Computed values

Within LAK on r²SCAN geometries, an O atom (bonded to 2 Ga and 2 Zn; to 1 In, 1 Ga and 1 Zn without the defect; 3.91 Å from the defect) at interstitial H (charge -1; as a hydroxyl; nearest metals Ga at 2.4 Å, Ga at 2.4 Å, In at 2.6 Å, In at 2.7 Å and In at 2.9 Å) in a-InGaZnO₄ cooled at a rate of 3 × 10¹² K/s (remark: such values missed their lab check; a learned potential made the glass; metals trap two of the electrons, and in HSE06 such forms are almost never as stable as charge +1) is found to have a C_Q(¹⁷O) of -1.70 MHz.
An O atom (bonded to 4 In at 2.10 to 2.40 Å) in amorphous InGaZnO_x (In/Ga/Zn molar ratio 3/1/2) (defect-free, quenched sample 7) was studied in DFT-r2SCAN (remark: such values missed their lab check; a learned potential made the glass), where its C_Q(¹⁷O) equals -1.73 MHz and its EFG asymmetry parameter η equals 0.34.